Simulation summary

crystal & symmetry & system & theory & remark & result \\
\hline
MgIn2GeO6 & R3 & N substituting for O (site 2 of 2), 1 in 24 & PBEsol & - & net spin magnetic moment per cell 1 μB; largest local spin magnetic moment μ_spin 0.597 μB \\
HfFe4Pt & F-43m & neutral Pt vacancy, 24-atom cell & PBEsol & doubtful & net spin magnetic moment per cell 29.25 μB \\
Na2Li2IrO4 & No. 12 & neutral O monovacancy (3-fold site), 27-atom cell & PBEsol & - & net spin magnetic moment per cell 3 μB; largest local spin magnetic moment μ_spin 0.530 μB \\
SrAl4O7 & C2/c & Hf substituting for Al (site 2 of 2), 1 in 8 & LDA & doubtful: the moment doesn't fit the electron count, so bands are partly filled on this k-mesh & net spin magnetic moment per cell 0.710 μB; largest local spin magnetic moment μ_spin 0.189 μB \\